DFT results

Formula; Symmetry; Theory; Volume [Å³ per atom]
Al4Ga2N3P3; P3m1, No. 156; HSEsol; 15